When the point defect Mg<sub>Al</sub> (site 3 of 3) in Al<sub>3</sub>Ga<sub>2</sub>In<sub>2</sub>N<sub>7</sub> (Cm) (1 in 6) is calculated with r²SCAN (remark: doubtful: the moment doesn't fit the electron count, so bands are partly filled on this k-mesh), the net spin magnetisation per cell is 0.688 Bohr magnetons and the highest spin moment of any atom is 0.137 Bohr magnetons.
When the point defect Ni<sub>Ga</sub> in WZ GaAs (1 in 18) is calculated with GGA-PBEsol (remark: doubtful), the net spin magnetisation per cell is 0.250 Bohr magnetons and the highest spin moment of any atom is 0.098 Bohr magnetons.
We ran mTASK on the point defect C<sub>N</sub> (next to 1 Al and 3 Ga) in Al<sub>2</sub>Ga<sub>3</sub>InN<sub>6</sub> (P31m) (1 in 18) and found that its net spin magnetisation per cell is 1 Bohr magnetons and its highest spin moment of any atom is 0.273 Bohr magnetons.
When the point defect S<sub>N</sub> (site 2 of 2) in orthorhombic BeSiN<sub>2</sub> (1 in 32) is calculated with r²SCAN+D3(BJ), the net spin magnetisation per cell is 1 Bohr magnetons and the highest spin moment of any atom is 0.080 Bohr magnetons.
When a neutral interstitial B atom (B_i) in Hf2WIrO8 (Cmmm) (24-atom host supercell) is calculated with HSE (remark: doubtful), the net spin magnetisation per cell is 1 Bohr magnetons and the highest spin moment of any atom is 0.242 Bohr magnetons.
When Sb substituting for W in CaWO4 (I41/a) (25% Sb) is calculated with mTASK, the net spin magnetisation per cell is 1 Bohr magnetons and the highest spin moment of any atom is 0.258 Bohr magnetons.
We ran LDA on the point defect Mg<sub>Bi</sub> in a sheet of BiSb<sub>3</sub>S<sub>3</sub>Te<sub>3</sub> (1 in 4) (remark: doubtful) and found that its net spin magnetisation per cell is 0.000 Bohr magnetons and its highest spin moment of any atom is 0.000 Bohr magnetons.
We ran HSE on the neutral point defect Bi<sub>i</sub> in CsMg<sub>4</sub>SbBi<sub>2</sub> (P4/mmm) (32-atom cell) (remark: doubtful) and found that its net spin magnetisation per cell is 0.000 Bohr magnetons and its highest spin moment of any atom is 0.000 Bohr magnetons.
We ran PBEsol+U on Ni substituting for Ca in K2NiF4-type Ca2SiO4 (I4/mmm) (25% Ni) and found that its net spin magnetisation per cell is 2 Bohr magnetons and its highest spin moment of any atom is 1.703 Bohr magnetons.
When the neutral point defect V<sub>Cd</sub> in ZnCdMgO<sub>3</sub> (P6<sub>3</sub>mc) (48-atom cell) is calculated with GGA-PBEsol (remark: doubtful: the moment doesn't fit the electron count, so bands are partly filled on this k-mesh), the net spin magnetisation per cell is 1.696 Bohr magnetons and the highest spin moment of any atom is 0.355 Bohr magnetons.
When the neutral point defect V<sub>F</sub> (site 2 of 8) in Zn<sub>3</sub>CaF<sub>8</sub> (Cm) (36-atom cell) is calculated with GGA-PBEsol, the net spin magnetisation per cell is 0.945 Bohr magnetons and the highest spin moment of any atom is 0.085 Bohr magnetons.
We ran HSE06+D3(BJ) on F substituting for S in 1T-VS2 (P-3m1) (12.5% F) and found that its net spin magnetisation per cell is 5 Bohr magnetons and its highest spin moment of any atom is 1.425 Bohr magnetons.
When the neutral point defect As<sub>i</sub> in SrSbAsO<sub>6</sub> (P312) (27-atom cell) is calculated with GGA-PBEsol, the net spin magnetisation per cell is 1 Bohr magnetons and the highest spin moment of any atom is 0.134 Bohr magnetons.
We ran r²SCAN+rVV10 on the point defect Zn<sub>Ga</sub> (site 3 of 3) in Ga<sub>3</sub>B<sub>2</sub>P<sub>5</sub> (R3m) (1 in 9) (remark: doubtful) and found that its net spin magnetisation per cell is 0.234 Bohr magnetons and its highest spin moment of any atom is 0.037 Bohr magnetons.
We ran PBEsol+U on the point defect In<sub>Mg</sub> in AuMgF<sub>5</sub> (P-1) (1 in 4) and found that its net spin magnetisation per cell is 1 Bohr magnetons and its highest spin moment of any atom is 0.558 Bohr magnetons.
When the point defect Fe<sub>Nb</sub> in Nb<sub>2</sub>Ca<sub>2</sub>O<sub>7</sub> (Fd-3m) (1 in 8) is calculated with r²SCAN, the net spin magnetisation per cell is 3 Bohr magnetons and the highest spin moment of any atom is 2.412 Bohr magnetons.
We ran r²SCAN+D3(BJ) on Te substituting for Br (site 3 of 3) in Sc2H2ClBr3 (P3m1) (1 in 12) and found that its net spin magnetisation per cell is 1 Bohr magnetons and its highest spin moment of any atom is 0.510 Bohr magnetons.
We ran GGA-PBEsol on the point defect In<sub>Si</sub> in Cu<sub>2</sub>SrSiS<sub>4</sub> (I-42m) (1 in 4) (remark: doubtful: the moment doesn't fit the electron count, so bands are partly filled on this k-mesh) and found that its net spin magnetisation per cell is 0.863 Bohr magnetons and its highest spin moment of any atom is 0.055 Bohr magnetons.
We ran HSE06+D3(BJ) on the point defect N<sub>S</sub> in PtTiSTe<sub>3</sub> (P3m1) (1 in 4) and found that its net spin magnetisation per cell is 0.000 Bohr magnetons and its highest spin moment of any atom is 0.000 Bohr magnetons.
When the neutral point defect H<sub>i</sub> in CoNaK<sub>2</sub>N<sub>6</sub>O<sub>12</sub> (Fm-3) (44-atom cell) is calculated with r²SCAN, the net spin magnetisation per cell is 1 Bohr magnetons and the highest spin moment of any atom is 0.245 Bohr magnetons.
We ran optPBE-vdW on Rh substituting for W in Ba3W2O9 (R-3c) (1 in 4) and found that its net spin magnetisation per cell is 3 Bohr magnetons and its highest spin moment of any atom is 1.266 Bohr magnetons.
We ran GGA-PBEsol on the point defect Fe<sub>Al</sub> in ordered Sc<sub>0.5</sub>Al<sub>0.5</sub>N (Pmc2<sub>1</sub>) (1 in 8) and found that its net spin magnetisation per cell is 5 Bohr magnetons and its highest spin moment of any atom is 3.422 Bohr magnetons.
When a neutral B interstitial in Fe8Zn (I4/mmm) (27-atom cell) is calculated with r²SCAN (remark: doubtful), the net spin magnetisation per cell is 60.98 Bohr magnetons.
When the neutral point defect V<sub>Lu</sub> in AlScLu<sub>2</sub>O<sub>6</sub> (C2/m) (40-atom cell) is calculated with BEEF-vdW, the net spin magnetisation per cell is 2.999 Bohr magnetons and the highest spin moment of any atom is 0.612 Bohr magnetons.
We ran LDA on the point defect Bi<sub>Te</sub> in CuYCaSTe<sub>2</sub> (Cmcm) (1 in 12) (remark: doubtful) and found that its net spin magnetisation per cell is 0.185 Bohr magnetons and its highest spin moment of any atom is 0.076 Bohr magnetons.
When the point defect Pt<sub>Ag</sub> in AgP<sub>3</sub>O<sub>8</sub> (C2/m) (1 in 4) is calculated with GGA-PBEsol, the net spin magnetisation per cell is 1 Bohr magnetons.
When the point defect As<sub>S</sub> (site 5 of 8) in ordered Mg<sub>0.375</sub>Zn<sub>0.625</sub>S (P3m1) (1 in 24) is calculated with r²SCAN, the net spin magnetisation per cell is 1 Bohr magnetons and the highest spin moment of any atom is 0.424 Bohr magnetons.
We ran r²SCAN on the point defect Ba<sub>Rb</sub> in OsRbCsO<sub>4</sub> (I-4) (1 in 4) and found that its net spin magnetisation per cell is 1 Bohr magnetons and its highest spin moment of any atom is 0.112 Bohr magnetons.
When the neutral point defect Na<sub>i</sub> in double perovskite NaCs<sub>2</sub>SbCl<sub>6</sub> (Fm-3m) (30-atom cell) is calculated with r²SCAN+D4, the net spin magnetisation per cell is 1 Bohr magnetons and the highest spin moment of any atom is 0.370 Bohr magnetons.
We ran TASK on the point defect In<sub>Pb</sub> (site 1 of 2) in Pb<sub>2</sub>ScLiO<sub>6</sub> (R3) (25% In) and found that its net spin magnetisation per cell is 1 Bohr magnetons and its highest spin moment of any atom is 0.265 Bohr magnetons.
We ran r²SCAN on Ta substituting for Zn in orthorhombic ZnSiN2 (Pna21) (1 in 8) (remark: doubtful) and found that its net spin magnetisation per cell is 3 Bohr magnetons and its highest spin moment of any atom is 1.102 Bohr magnetons.
When the point defect H<sub>O</sub> (site 2 of 4) in TiYSi<sub>2</sub>O<sub>7</sub> (C2) (7.14% H) is calculated with GGA-PBEsol, the net spin magnetisation per cell is 3 Bohr magnetons and the highest spin moment of any atom is 1.026 Bohr magnetons.